ordered EuS0.5Te0.5 (space group P4/mmm), +3% uniaxial strain along [100], other dimensions held
functional: PBEsol
average nearest-neighbour interatomic distance: 3.049 Å
minimum distance from Eu to its nearest neighbors: 3.049 Å
distance from europium to the furthest atom in its first coordination sphere: 3.089 Å